Rh(CO)4 on the (111) surface of rhodium by rev-vdW-DF2 (remark: a ligand is bound by another atom than usual) → nearest-neighbour distance from adsorbate Rh to surface Rh 2.71 Å, shortest interfacial C–Rh bond, adsorbate C to surface Rh 1.97 Å, intra-adsorbate Rh–O bond length 2.38 Å, longest carbon-oxygen bond length in the adsorbate 1.22 Å, longest rhodium-carbon bond length in the adsorbate 2.05 Å